Calculated properties

Cs$_2$BeSnTe$_4$ in Fddd, orthorhombic, (001) surface plane / r2SCAN+rVV10 / ionization energy 4.49 eV
Si$_3$C$_2$S$_2$ in P-4m2, tetragonal, (001) surface plane / r2SCAN+rVV10 / ionization energy 5.22 eV
SrHfS3 in R-3, (01-12) surface / r²SCAN / ionization energy 5.59 eV
TeSe2 in P2/c, (001) surface / r²SCAN / ionization energy 5.37 eV